| formula | symmetry | case | theory | remark | work function Φ [eV] |
|---|---|---|---|---|---|
| Zr2TiMoSe8 | C2/m | sheet, 1 layer | r²SCAN+rVV10 | - | 5.40 |
| Cu5Al4(110) slab | I4/mmm | 22.2 Å film | HISS | - | 4.52 |
| Ta2WTiC4(100) slab | I-4m2 | 6.6 Å film | r²SCAN+SOC | - | 3.57 |
| HfZrN(11-20) slab | P3m1 | 8.1 Å film | r²SCAN+SOC | - | 3.07 |
| TiCo6Al5(010) slab | Cmmm | 12.0 Å film | HSE06 | - | 4.87 |
| YNiIn2(001) slab | Cmcm | 10.9 Å film | LDA | - | 4.33 |
| CaZnSn | - | (001) film, about 8 Å thick (on the ordered crystal's own axes), with La for the outermost Ca | PBEsol | - | 2.47 |
| Hf3Mn2Ag(110) slab | P4/mmm | 4.4 Å film | WC | - | 3.50 |
| Ir2Co4Pt(100) slab | Imm2 | 5.2 Å film | PBEsol | - | 4.81 |
| Cu3Au-type Pt3In(111) slab | - | 11.5 Å film | r²SCAN+D3(BJ)+SOC | - | 4.92 |
| Rh2ZnIn5(001) slab | P4_2/m | 3.6 Å film | vdW-DF3-opt2 | - | 4.15 |
| WIr3Co2 | - | (110) film, about 8 Å thick (on the ordered crystal's own axes), with Cu for the outermost Co | BEEF-vdW | doubtful | 5.05 |